DFT results

* RbLiNb2O6 (#155): HSE06@PBE theoretical band gap 3.62 eV
* W3MoSi8 (#12): DFT (PBEsol) lattice parameter a 12.39 Å, unit cell dimension b 3.201 Å, unit cell dimension c 8.450 Å, crystallographic density D_x 9.035 g cm⁻³, average distance from each atom to its closest neighbor 2.593 Å, conventional-cell β 106.9 deg
* Pt2RuNiSi4 (#6): DFT (PBE) degree of spin polarisation around E_F 0.40 %, max. atomic spin moment m_s 0.227 Bohr magnetons
* CoCuAl2 (#123): PET-OMat-S (machine-learned potential) B_0 140 GPa